Simulation summary

| crystal | case | functional | remark | result |
|---|---|---|---|---|
| α-cristobalite SiO2(101) with 4.9 single silanols per nm² | band of the bend of CH bonded to two C and Hf (mixed with the C-C stretch of CH bonded to two C and Hf; the 3rd highest in wavenumber of 7 such; 3 modes per cell) at the reacting site after the step O-H* + Hf(MeCp)2Me(OMe) → O-Hf(MeCp)Me(OMe)* + MeCpH, 1.6 nm² cell | GGA-PBEsol | not checked against measurements; the product may have lower forms; rough, from few k-points | IR intensity per cell summed over both in-plane directions 17 km/mol |
| otherwise H-passivated (110) surface of Si | band of the bend of SiH bonded to three Si (8 modes per cell) at the reacting site after the step BCl3(g) → BCl2* + Cl* (at two bonded surface atoms (bare Si and bare Si)), 1.3 nm² surface cell | r²SCAN+rVV10 | not checked against measurements; the product may have lower forms | infrared band strength per cell for out-of-plane polarisation 4.9 km/mol |